DFT results

## RbNaHg2Br6 in R-3, (11-20) surface, 10.7 Å film
mTASK results
calculated minimum direct band gap: 3.905 eV

## rhombohedral ScCsS₂ in R3m, (112̄0)-oriented surface, d_slab = 17.2 Å
HSE06 results
calculated minimum direct band gap: 2.884 eV

## cubic BiNa₂Rb in Fm3̄m, (110)-oriented surface, d_slab = 16.9 Å
HSE06 results
calculated minimum direct band gap: 0.320 eV

## beta-PbO2 in P42/mnm, (001) surface, 6.8 Å film
r2SCAN results
calculated minimum direct band gap: 0.384 eV

## Pb5SSe3Te in I4mm, (100) surface, 4.3 Å film
HSE06 results
calculated minimum direct band gap: 2.212 eV

## trigonal PbCs₂F₆ in P3̄m1, (112̄0)-oriented surface, d_slab = 9.6 Å
r2SCAN results
calculated minimum direct band gap: 4.070 eV

## rhombohedral GaYSe₂ in R3̄m, (112̄0)-oriented surface, d_slab = 6.0 Å
HSE06 results
calculated minimum direct band gap: 1.319 eV

## orthorhombic InZnNO in Pca2₁
HISS results
calculated minimum direct band gap: 2.084 eV

## Ba3NF3 in P21/m, (010) surface, 6.0 Å film
HISS results
calculated minimum direct band gap: 2.074 eV

## Sc2InAlN4 in P4mm, (110) surface, 4.5 Å film
r2SCAN+D3(BJ) results
calculated minimum direct band gap: 1.897 eV

## Sn4GeSSe9 in Cm
optB88-vdW results
calculated minimum direct band gap: 0.546 eV

## monoclinic LuSeO₃F in P2₁/m, (100)-oriented surface, d_slab = 8.5 Å
PBEsol results
calculated minimum direct band gap: 4.188 eV

## chalcopyrite AgGaS2 in I-42d, (110) surface, 4.0 Å film
HSE06@PBE results
calculated minimum direct band gap: 3.810 eV
experiment: bulk AgGaS2 (I-42d): band gap 2.73 eV

## 3R-cuprous aluminate, (112̄0)-oriented surface, d_slab = 7.1 Å
HSE06 results
calculated minimum direct band gap: 2.959 eV

## orthorhombic BeRbCl₃ in Cmc2₁, (010)-oriented surface, d_slab = 6.9 Å
HSE06 results
calculated minimum direct band gap: 6.503 eV

## monoclinic Cd₂MgO₃ in Cc, (010)-oriented surface, d_slab = 15.6 Å
LDA results
calculated minimum direct band gap: 0.858 eV

## YScCS in R3m, (11-20) surface, 3.6 Å film
HSE06 results
calculated minimum direct band gap: 2.067 eV

## orthorhombic BiSbS₂I₂ in Pmn2₁, free-standing 2D crystal, number of layers: 1
GLLB-SC results
remark: doubtful: the k-points may have missed a band edge, or a crossing of bands
calculated minimum direct band gap: 3.053 eV

## monoclinic PbHfCa₂O₆ in P2₁/c, (010)-oriented surface, d_slab = 11.6 Å
HISS results
calculated minimum direct band gap: 4.116 eV

## gallium nitride, (110) slab, about 8 Å thick, with scandium in place of the outermost gallium
HSEsol results
calculated minimum direct band gap: 1.526 eV

## CuHfNS in R-3m, (11-20) surface, 3.6 Å film
r2SCAN results
calculated minimum direct band gap: 1.142 eV

## orthorhombic MgCaGe in Pnma, (001)-oriented surface, d_slab = 16.6 Å
HSEsol+SOC results
calculated minimum direct band gap: 0.359 eV

## RbO3 in P21/c, (001) surface, 7.4 Å film
HSE06 results
calculated minimum direct band gap: 1.387 eV

## hexagonal La₂RbCsO₄ in P6̄m2, (112̄0)-oriented surface, d_slab = 5.6 Å
HSE06 results
calculated minimum direct band gap: 2.242 eV